We ran PBEsol on hexagonal Al3MnY3Ge2 (P-62m) and found that its magnetic moment per atom is 0.18 μB/atom.

When orthorhombic Ni6Pt2Co3Fe (Immm) is calculated with r2SCAN+rVV10, the magnetic moment per atom is 1.17 μB/atom.